* rhombohedral Sb (space group R-3m), Ni substituting for Sb, 1 in 32: r²SCAN+rVV10 DOS within ~0.4 eV of EF 0.327 states/eV per atom
* PtSn₂HfS₈ (space group P3m1), neutral tin antisite on the sulfur site (site 7 of 8), periodic cell with 36 atoms: HISS calculated largest energy gap near the Fermi level 0.536 eV, calculated occupied-unoccupied gap 0.532 eV
* Ag₄Pt₃Rh₄Pd (space group Cm): PBEsol mean atomic volume 14.9 Å3/atom
* ZnRhY, (101̄0) slab, with a thickness of about 12 Å, orientation given in the ordered crystal's own axes: BEEF-vdW DOS within ~0.2 eV of EF 0.417 states/eV per atom
* ordered Al₁.₅Ga₀.₅Se₂Te₀.₅S₀.₅ (space group Pm): PET-OMat-S+D3(BJ) (machine-learned potential) mean atomic volume 27.1 Å3/atom
* AuLi₇N₂ (space group Cmmm), neutral missing nitrogen atom, periodic cell with 40 atoms: r2SCAN calculated occupied-unoccupied gap 0.000 eV
* ordered CdS₀.₂Te₀.₆Se₀.₂ (space group Pm): LDA (remark: doubtful: it includes the strain energy of another functional's geometry) ΔHf -0.39 eV/atom
* NiCuYBaO₅ (space group P4mm), copper-site silver, 1 out of 4: PBEsol (remark: doubtful) substitution energy E_sub 1.72 eV
* RuC4O4 (space group Ibam), P substituting for O (site 1 of 2), 1 in 16: HSE06 calculated largest energy gap near the Fermi level 2.485 eV, calculated occupied-unoccupied gap 0.000 eV
* Ni₂Ru₂Mo (space group I4mm), (110)-oriented surface, d_slab = 3.7 Å: r²SCAN+rVV10 specific surface energy 2.98 J/m2
* Zr₃Mg (space group Pmmn), (001)-oriented surface, d_slab = 11.0 Å: WC DOS within ~0.2 eV of EF 0.995 states/eV per atom
* Sr₇H₁₂Br₂ (space group P6̄), bromine-site tellurium (23-fold site), 1 out of 4: HSE06 calculated largest energy gap near the Fermi level 4.046 eV, calculated occupied-unoccupied gap 0.000 eV, total spin moment per cell 1 Bohr magnetons, largest atomic spin magnetic moment 0.478 Bohr magnetons